We ran DFT-PBE on BaLa2MnTe5 (I4/mcm) and found that its ΔEf is -1.3 eV per atom.
When LiCuO2 (R-3m) is calculated with DFT (r2SCAN), the ΔEf is -1.3 eV per atom.
When Li4Ti3O8 (C2) is calculated with DFT (r2SCAN), the ΔEf is -2.9 eV per atom.
We ran HSEsol on NaAgBrCl (P-6m2) and found that its ΔEf is -1.2 eV per atom.
When Hf2ZnB2 (P-6m2) is calculated with DFT-PBE, the ΔEf is -0.6 eV per atom.
We ran DFT (r2SCAN) on Mg4MnO5 (I4/m) and found that its ΔEf is -2.7 eV per atom.
When ThV2O7 (I4/mmm) is calculated with DFT (r2SCAN), the ΔEf is -2.9 eV per atom.
We ran r2SCAN+rVV10 on Ga2SO2(SO4)2F2 (C2) and found that its ΔEf is -1.7 eV per atom.
When Cs2PtKr (Fm-3m) is calculated with r2SCAN+rVV10, the ΔEf is -0.1 eV per atom.
When Na2V3O5 (Cm) is calculated with r2SCAN+U, the ΔEf is -2.3 eV per atom.
We ran DFT-PBE on Hf3Ge2B4 (R-3m) (spin-restricted) and found that its ΔEf is -0.7 eV per atom.
We ran r2SCAN+U on Be2WMoO8 (P3221) and found that its ΔEf is -2.4 eV per atom.